thermal (non-plasma) ALD of MoSi2 on Si-terminated h-MoSi2(10-11) using Mo(CO)6, SiHCl3 and H2 in sequence, doses: 10 Pa for 2 s then 100 Pa for 10 s then 100 Pa for 10 s, with 5 s purges
functional: a mean-field microkinetic model on RPBE//rev-vdW-DF2 (worse than guessing on published processes)
remark: this model missed its lab check; the model has no sink for the precursor's carbon, so any that stays limits growth; some by-products' volatility is assumed; no growth of MoSi2; that may be false, as this functional puts deposition too far uphill
net Mo growth per cycle (100 °C): 0.00 atoms/nm²
net Si growth per cycle (100 °C): 0.00 atoms/nm²
net Mo growth per cycle (200 °C): 0.00 atoms/nm²
net Si growth per cycle (200 °C): 0.00 atoms/nm²
net Mo growth per cycle (300 °C): 0.00 atoms/nm²
net Si growth per cycle (300 °C): 0.00 atoms/nm²